C₁₀H₇NS (P1̄, No. 2) by r2SCAN+rVV10 → nearest neighbours (C–H) 1.08 Å, nearest neighbours (C–N) 1.16 Å, nearest neighbours (C–C) 1.38 Å, nearest neighbours (C–S) 1.73 Å
CaPd2GaSi (P4/nmm) by r2SCAN → nearest neighbours (Pd–Si) 2.38 Å, nearest neighbours (Pd–Ga) 2.57 Å, nearest neighbours (Ca–Pd) 3.17 Å
Ba₂LaSnS₅ (Cmc2₁, No. 36) by r2SCAN+rVV10 → nearest neighbours (Sn–S) 2.43 Å, nearest neighbours (La–S) 2.76 Å, nearest neighbours (Ba–S) 3.20 Å
VW₆Mo (Cmmm, No. 65) by r2SCAN → nearest neighbours (W–W) 2.70 Å, nearest neighbours (V–W) 2.71 Å, nearest neighbours (W–Mo) 2.72 Å
Pd₃Te₄ (R3̄m, No. 166) by r2SCAN+rVV10 → nearest neighbours (Pd–Te) 2.62 Å
Li₄Pd₃ (I4/mmm, No. 139) by r2SCAN → nearest neighbours (Li–Pd) 2.54 Å
Ta₂Fe₃Ir (P6₃/mmc, No. 194) by r2SCAN → nearest neighbours (Fe–Fe) 2.35 Å, nearest neighbours (Fe–Ir) 2.51 Å, nearest neighbours (Ta–Fe) 2.85 Å
MgMn₂AsO₄ (C2/c, No. 15) by r2SCAN+U → nearest neighbours (Mg–O) 2.06 Å, nearest neighbours (Mn–O) 2.09 Å, nearest neighbours (As–O) 2.13 Å
LaNi5Ge2 (Immm) by r2SCAN → nearest neighbours (Ni–Ge) 2.28 Å, nearest neighbours (La–Ge) 3.05 Å
BiNiIO6 (P-31c) by r2SCAN → nearest neighbours (I–O) 1.89 Å, nearest neighbours (Ni–O) 2.04 Å, nearest neighbours (Bi–O) 2.38 Å
Ni2Ir2Cu (P-1) by r2SCAN → nearest neighbours (Ni–Cu) 2.48 Å, nearest neighbours (Ni–Ir) 2.51 Å
Mg₃MnTa₂N₆ (C2/m, No. 12) by r2SCAN → nearest neighbours (Ta–N) 1.97 Å, nearest neighbours (Mg–N) 2.17 Å, nearest neighbours (Mn–N) 2.21 Å